We ran r2SCAN+U+rVV10 on Mn11Cu7O24 (space group P1) and found that its volume is 10 Å³ per atom.